[DFT (r2SCAN)] β-Mo2HfO8 in C2/c: calculated least direct gap with spin-orbit coupling = 3.39 eV
[r²SCAN with HSE06 band edges] In2MoO6 in P42/mnm, V on In's site, in the growth that favours it most (remark: further charges may be stable; Its formation energy is below zero at every Fermi level, so either the crystal takes up this defect in bulk, or a competing phase that would limit it isn't listed): formation energy with Fermi level at valence band top (charge +2) = -4.73 eV, formation energy with Fermi level at valence band top (charge +1) = -2.62 eV
[DFT (r2SCAN)] Cs3B6H12Se4Br in P63mc, (11-20) slab, Cs termination above 2 H and B2H2Se, from the bulk band edges: ionization potential = 5.0 eV
[DFT (r2SCAN)] Ga2MgF6 in C2/c, (11-1) slab, half a layer of Ga2F2 termination above Ga: outer atoms move out from slab middle (Ga) = 1.14 Å, outer atoms move out from slab middle (F) = 0.04 Å
[DFT (r2SCAN)] Cr0.25Ni0.75B in Cmcm, random alloy: volume = 8 Å³ per atom
[r²SCAN+U] CrGeSbO6 in P42nm, (100) slab, 3 O termination above CrGeSb: surface energy = 1.5 J/m²
[DFT (r2SCAN)] Tl3Dy5 in P63/mcm, (0001) slab, half a layer of Dy termination above Dy3Tl3: outer atoms move out from slab middle (Dy) = -0.16 Å
[r²SCAN+rVV10] Sn2Cd2As3P in C2, (100) slab, half a layer of As termination above CdSn, from the bulk band edges: electron affinity = 4.9 eV